Simulation summary

| Formula | Case | Theory | Remark | Result |
|---|---|---|---|---|
| Si(NH₂)₂(OH)-NHSiH₃ + H2O reaction in aqueous solution (Si–N cleavage, silicon nitride cluster model) | associative mechanism, in pure water, 6 extra water molecules treated explicitly | ωB97M-V/SMD//B3LYP-D4 | this method missed its lab check; ωB97M-V's Si-N barriers are far below those from measured etch rates | ΔG‡ at 25 °C (maximum rise in G from the reactants or any prior minimum) 50.6 kJ/mol; log10(k_Eyring/s⁻¹) per bond at 25 °C in pure water 3.9 |
| amorphous In-Ga oxide (In:Ga = 2:1) | In atom (neighbours O at 2.11, 2.12, 2.14 and 2.36 Å; H at 1.78 Å; nearest metal Ga at 3.04 Å; 1.78 Å from the defect) at interstitial H (charge -1; as H on metal; nearest metals In at 1.8 Å, In at 2.0 Å, Ga at 2.4 Å, Ga at 3.3 Å and Ga at 3.6 Å) | LAK on r2SCAN geometries | such values missed their lab check, which had only other elements; a learned potential made the glass; usually not the lowest form at this charge | nuclear quadrupole interaction constant C_Q(¹¹⁵In) -214 MHz; η_Q 0.61 |